Simulation summary

* low-density amorphous structure of InGaZnO$_{4}$ at 5.53 grams per cubic centimetre, O atom (bonded to 3 In at 2.04 to 2.16 Å), quenched sample no. 7, free of defects: r2SCAN (remark: such values missed their lab check; a learned potential made the glass) quadrupole coupling C_Q of ¹⁷O 3.36 MHz, field-gradient asymmetry η 0.85